Calculated properties

Task: estimate the LAK on r²SCAN geometries result for an In atom (bonded to 6 O; to 5 O without the defect; 3.28 Å from the defect) at interstitial H (charge -1; as a hydroxyl; nearest metals Zn at 2.6 Å, Zn at 2.7 Å, Zn at 2.8 Å, In at 2.9 Å and In at 3.3 Å) in amorphous InGaZnO4 (cooled at 270 K/ps) (remark: such values missed their lab check, which had only other elements; a learned potential made the glass; metals trap two of the electrons, and in HSE06 such forms are almost never as stable as charge +1; includes a lasting rearrangement of the glass).
Answer: QCC C_Q for In-115 164 MHz

Q: What does ωB97M-V//r²SCAN+rVV10 give for tricarbonyl(trimethylenemethane)ruthenium adsorbed on α-cristobalite SiO2(101) with 4.9 Cl per nm² (1.63 nm² cell) (remark: not checked against measurements)?
A: The molecular E_ads, negative for exothermic adsorption is -0.53 eV.